DFT results

According to detailed balance with unit sticking on rev-vdW-DF2, CH3CH(CH3)OH adsorbed on Ir(111) (remark: this method missed its lab check on binding energies) has a desorption rate constant at 200 °C, log10(k/s⁻¹) of 8.1, a desorption rate constant at 300 °C, log10(k/s⁻¹) of 9.6 and a desorption rate constant at 400 °C, log10(k/s⁻¹) of 10.5.

According to detailed balance with unit sticking on rev-vdW-DF2, CH3CCN(CH3)CH3* on Al/Ni-terminated NiAl(110) (remark: this method missed its lab check on binding energies) has a desorption rate constant at 200 °C, log10(k/s⁻¹) of -3.6, a desorption rate constant at 300 °C, log10(k/s⁻¹) of 0.5 and a desorption rate constant at 400 °C, log10(k/s⁻¹) of 3.3.

At the detailed balance with unit sticking on r2SCAN+rVV10//rev-vdW-DF2 level, Ni(PF3)4/NiSi(010) (Ni/Si-terminated, axis convention b < a < c) (remark: the same calculation in rev-vdW-DF2 missed its lab check on binding energies; the surface itself rearranges) shows a desorption rate constant at 200 °C, log10(k/s⁻¹) of 12.2, a desorption rate constant at 300 °C, log10(k/s⁻¹) of 13.1 and a desorption rate constant at 400 °C, log10(k/s⁻¹) of 13.6.

At the detailed balance with unit sticking on optB88-vdW//rev-vdW-DF2 level, Al(N(CH3)2)2(iPr-amd) adsorbed on Al/Co-terminated CoAl(110) (iPr-amd: N,N'-diisopropylacetamidinate) (remark: the same calculation in rev-vdW-DF2 missed its lab check on binding energies) shows a desorption rate constant at 200 °C, log10(k/s⁻¹) of 0.5, a desorption rate constant at 300 °C, log10(k/s⁻¹) of 4.3 and a desorption rate constant at 400 °C, log10(k/s⁻¹) of 6.9.

At the detailed balance with unit sticking on RPBE//rev-vdW-DF2 level, Mo(321) with adsorbed CH3OH (remark: the same calculation in rev-vdW-DF2 missed its lab check on binding energies) shows a desorption rate constant at 200 °C, log10(k/s⁻¹) of 12.0, a desorption rate constant at 300 °C, log10(k/s⁻¹) of 12.7 and a desorption rate constant at 400 °C, log10(k/s⁻¹) of 13.2.

At the detailed balance with unit sticking on RPBE//rev-vdW-DF2 level, AlH(CH3)Cl adsorbed on Al-terminated θ-CuAl2(001) (remark: the same calculation in rev-vdW-DF2 missed its lab check on binding energies) shows a desorption rate constant at 200 °C, log10(k/s⁻¹) of 5.7, a desorption rate constant at 300 °C, log10(k/s⁻¹) of 7.7 and a desorption rate constant at 400 °C, log10(k/s⁻¹) of 9.1.

At the detailed balance with unit sticking on RPBE//rev-vdW-DF2 level, Rh(211) with adsorbed BCl3 (remark: the same calculation in rev-vdW-DF2 missed its lab check on binding energies) shows a desorption rate constant at 200 °C, log10(k/s⁻¹) of 10.1, a desorption rate constant at 300 °C, log10(k/s⁻¹) of 11.1 and a desorption rate constant at 400 °C, log10(k/s⁻¹) of 11.8.

At the detailed balance with unit sticking on rev-vdW-DF2 level, SiClI3* on Si-terminated IrSi(011) (setting with b < a < c) (remark: this method missed its lab check on binding energies; some starts fell apart, so it may be short-lived) shows a desorption rate constant at 200 °C, log10(k/s⁻¹) of 8.2, a desorption rate constant at 300 °C, log10(k/s⁻¹) of 9.7 and a desorption rate constant at 400 °C, log10(k/s⁻¹) of 10.7.

According to detailed balance with unit sticking on rev-vdW-DF2, Al(CH3CH(CH2)CH3)F2(ads) on gamma-TiAl(110) (Al-terminated) (remark: this method missed its lab check on binding energies) has a desorption rate constant at 200 °C, log10(k/s⁻¹) of -3.1, a desorption rate constant at 300 °C, log10(k/s⁻¹) of 0.6 and a desorption rate constant at 400 °C, log10(k/s⁻¹) of 3.1.

At the detailed balance with unit sticking on r2SCAN+rVV10//rev-vdW-DF2 level, W(110) with adsorbed WF4 (remark: the same calculation in rev-vdW-DF2 missed its lab check on binding energies) shows a desorption rate constant at 200 °C, log10(k/s⁻¹) of -33.4, a desorption rate constant at 300 °C, log10(k/s⁻¹) of -24.5 and a desorption rate constant at 400 °C, log10(k/s⁻¹) of -18.3.

At the detailed balance with unit sticking on optB88-vdW//rev-vdW-DF2 level, C2H6/C49-TiSi2(021) (Si-terminated, a < c < b) (remark: the same calculation in rev-vdW-DF2 missed its lab check on binding energies) shows a desorption rate constant at 200 °C, log10(k/s⁻¹) of 11.4, a desorption rate constant at 300 °C, log10(k/s⁻¹) of 11.6 and a desorption rate constant at 400 °C, log10(k/s⁻¹) of 11.8.

According to detailed balance with unit sticking on RPBE//rev-vdW-DF2, WO2I2 surface species on an WSi2(112) slab (tetragonal, Si-terminated) (remark: the same calculation in rev-vdW-DF2 missed its lab check on binding energies; the surface itself rearranges; some starts fell apart, so it may be short-lived) has a desorption rate constant at 200 °C, log10(k/s⁻¹) of 3.3, a desorption rate constant at 300 °C, log10(k/s⁻¹) of 5.9 and a desorption rate constant at 400 °C, log10(k/s⁻¹) of 7.7.

According to detailed balance with unit sticking on r2SCAN+rVV10//rev-vdW-DF2, Ru(0001) with adsorbed HCN (remark: the same calculation in rev-vdW-DF2 missed its lab check on binding energies) has a desorption rate constant at 200 °C, log10(k/s⁻¹) of -7.3, a desorption rate constant at 300 °C, log10(k/s⁻¹) of -3.1 and a desorption rate constant at 400 °C, log10(k/s⁻¹) of -0.2.

At the detailed balance with unit sticking on optB88-vdW//rev-vdW-DF2 level, AlH2I adsorbed on Cu(111) (remark: the same calculation in rev-vdW-DF2 missed its lab check on binding energies) shows a desorption rate constant at 200 °C, log10(k/s⁻¹) of -2.7, a desorption rate constant at 300 °C, log10(k/s⁻¹) of 0.6 and a desorption rate constant at 400 °C, log10(k/s⁻¹) of 2.9.

According to detailed balance with unit sticking on rev-vdW-DF2, Al(CH3CH(CH2)CH3)F2 adsorbed on Al-terminated Al3Ta(110) (remark: this method missed its lab check on binding energies) has a desorption rate constant at 200 °C, log10(k/s⁻¹) of -5.2, a desorption rate constant at 300 °C, log10(k/s⁻¹) of -1.1 and a desorption rate constant at 400 °C, log10(k/s⁻¹) of 1.7.

At the detailed balance with unit sticking on r2SCAN+rVV10//rev-vdW-DF2 level, CH2NH(ads) on NiSi2(111) with Si termination (remark: the same calculation in rev-vdW-DF2 missed its lab check on binding energies) shows a desorption rate constant at 200 °C, log10(k/s⁻¹) of 1.4, a desorption rate constant at 300 °C, log10(k/s⁻¹) of 4.2 and a desorption rate constant at 400 °C, log10(k/s⁻¹) of 6.1.

At the detailed balance with unit sticking on rev-vdW-DF2 level, NH3(ads) on Al3Ti(110) with Al termination (remark: this method missed its lab check on binding energies) shows a desorption rate constant at 200 °C, log10(k/s⁻¹) of 7.0, a desorption rate constant at 300 °C, log10(k/s⁻¹) of 8.3 and a desorption rate constant at 400 °C, log10(k/s⁻¹) of 9.2.

At the detailed balance with unit sticking on optB88-vdW//rev-vdW-DF2 level, MoBr4(ads) on Mo3Si(110) with Si termination (remark: the same calculation in rev-vdW-DF2 missed its lab check on binding energies) shows a desorption rate constant at 200 °C, log10(k/s⁻¹) of -18.0, a desorption rate constant at 300 °C, log10(k/s⁻¹) of -11.7 and a desorption rate constant at 400 °C, log10(k/s⁻¹) of -7.2.

At the detailed balance with unit sticking on RPBE//rev-vdW-DF2 level, SiCl2I2 on Si-terminated TiSi(210) (b < c < a setting) (remark: the same calculation in rev-vdW-DF2 missed its lab check on binding energies; an adsorbate has partly split; some starts fell apart, so it may be short-lived) shows a desorption rate constant at 200 °C, log10(k/s⁻¹) of 12.3, a desorption rate constant at 300 °C, log10(k/s⁻¹) of 13.1 and a desorption rate constant at 400 °C, log10(k/s⁻¹) of 13.6.

According to detailed balance with unit sticking on r2SCAN+rVV10//rev-vdW-DF2, Al(CH3CH(CH2)CH3)3 on Al-terminated RuAl(100) (remark: the same calculation in rev-vdW-DF2 missed its lab check on binding energies) has a desorption rate constant at 200 °C, log10(k/s⁻¹) of 2.2, a desorption rate constant at 300 °C, log10(k/s⁻¹) of 5.2 and a desorption rate constant at 400 °C, log10(k/s⁻¹) of 7.3.

At the detailed balance with unit sticking on rev-vdW-DF2 level, SiH3N(CH3)2 adsorbed on δ-Ni2Si(100) (b < a < c setting) with Ni termination (remark: this method missed its lab check on binding energies; some starts fell apart, so it may be short-lived) shows a desorption rate constant at 200 °C, log10(k/s⁻¹) of -4.7, a desorption rate constant at 300 °C, log10(k/s⁻¹) of -0.6 and a desorption rate constant at 400 °C, log10(k/s⁻¹) of 2.3.

According to detailed balance with unit sticking on r2SCAN+rVV10//rev-vdW-DF2, Ta(N(CH3)2)5 adsorbed on Si-terminated TaSi2(10-12) (remark: the same calculation in rev-vdW-DF2 missed its lab check on binding energies) has a desorption rate constant at 200 °C, log10(k/s⁻¹) of 8.2, a desorption rate constant at 300 °C, log10(k/s⁻¹) of 9.9 and a desorption rate constant at 400 °C, log10(k/s⁻¹) of 11.1.

At the detailed balance with unit sticking on r2SCAN+rVV10//rev-vdW-DF2 level, CH4(ads) on CoSi2(111) with Si termination (remark: the same calculation in rev-vdW-DF2 missed its lab check on binding energies) shows a desorption rate constant at 200 °C, log10(k/s⁻¹) of 11.0, a desorption rate constant at 300 °C, log10(k/s⁻¹) of 11.1 and a desorption rate constant at 400 °C, log10(k/s⁻¹) of 11.1.

According to detailed balance with unit sticking on optB88-vdW//rev-vdW-DF2, Al(C2H5)2(acac) adsorbed on Al/Rh-terminated RhAl(110) (acac: acetylacetonate) (remark: the same calculation in rev-vdW-DF2 missed its lab check on binding energies) has a desorption rate constant at 200 °C, log10(k/s⁻¹) of 3.2, a desorption rate constant at 300 °C, log10(k/s⁻¹) of 6.4 and a desorption rate constant at 400 °C, log10(k/s⁻¹) of 8.6.

At the detailed balance with unit sticking on optB88-vdW//rev-vdW-DF2 level, MoF5(ads) on Mo5Si3(110) with Si termination (remark: the same calculation in rev-vdW-DF2 missed its lab check on binding energies; some starts fell apart, so it may be short-lived) shows a desorption rate constant at 200 °C, log10(k/s⁻¹) of -8.9, a desorption rate constant at 300 °C, log10(k/s⁻¹) of -4.0 and a desorption rate constant at 400 °C, log10(k/s⁻¹) of -0.7.

At the detailed balance with unit sticking on rev-vdW-DF2 level, MoOCl4* on the Si-terminated hexagonal MoSi2(10-11) surface (remark: this method missed its lab check on binding energies) shows a desorption rate constant at 200 °C, log10(k/s⁻¹) of -15.6, a desorption rate constant at 300 °C, log10(k/s⁻¹) of -9.7 and a desorption rate constant at 400 °C, log10(k/s⁻¹) of -5.6.

According to detailed balance with unit sticking on r2SCAN+rVV10//rev-vdW-DF2, Ni(111) with adsorbed (CH3)2NNH2 (remark: the same calculation in rev-vdW-DF2 missed its lab check on binding energies) has a desorption rate constant at 200 °C, log10(k/s⁻¹) of 1.2, a desorption rate constant at 300 °C, log10(k/s⁻¹) of 4.0 and a desorption rate constant at 400 °C, log10(k/s⁻¹) of 6.0.

At the detailed balance with unit sticking on r2SCAN+rVV10//rev-vdW-DF2 level, NO* on Co/Si-terminated CoSi(100) (remark: the same calculation in rev-vdW-DF2 missed its lab check on binding energies; the slab's lower magnetic state isn't used) shows a desorption rate constant at 200 °C, log10(k/s⁻¹) of -10.1, a desorption rate constant at 300 °C, log10(k/s⁻¹) of -5.6 and a desorption rate constant at 400 °C, log10(k/s⁻¹) of -2.4.

According to detailed balance with unit sticking on r2SCAN+rVV10//rev-vdW-DF2, SiI3CH2CHCH2* on Si-terminated PtSi(011) (setting with b < a < c) (remark: the same calculation in rev-vdW-DF2 missed its lab check on binding energies) has a desorption rate constant at 200 °C, log10(k/s⁻¹) of -4.6, a desorption rate constant at 300 °C, log10(k/s⁻¹) of -0.3 and a desorption rate constant at 400 °C, log10(k/s⁻¹) of 2.7.

According to detailed balance with unit sticking on r2SCAN+rVV10//rev-vdW-DF2, SiH2I2 on MnP-type RhSi(011), Si-terminated, in the b < a < c axis setting (remark: the same calculation in rev-vdW-DF2 missed its lab check on binding energies; some starts fell apart, so it may be short-lived) has a desorption rate constant at 200 °C, log10(k/s⁻¹) of 8.4, a desorption rate constant at 300 °C, log10(k/s⁻¹) of 9.8 and a desorption rate constant at 400 °C, log10(k/s⁻¹) of 10.8.

At the detailed balance with unit sticking on optB88-vdW//rev-vdW-DF2 level, cyclo[CH2CH2CH2CHCH]* on Al/Ir-terminated IrAl(110) (remark: the same calculation in rev-vdW-DF2 missed its lab check on binding energies) shows a desorption rate constant at 200 °C, log10(k/s⁻¹) of 4.5, a desorption rate constant at 300 °C, log10(k/s⁻¹) of 6.8 and a desorption rate constant at 400 °C, log10(k/s⁻¹) of 8.4.

At the detailed balance with unit sticking on optB88-vdW//rev-vdW-DF2 level, SiH2(CH3)2 adsorbed on Co(0001) (remark: the same calculation in rev-vdW-DF2 missed its lab check on binding energies; some starts fell apart, so it may be short-lived) shows a desorption rate constant at 200 °C, log10(k/s⁻¹) of 11.3, a desorption rate constant at 300 °C, log10(k/s⁻¹) of 11.8 and a desorption rate constant at 400 °C, log10(k/s⁻¹) of 12.2.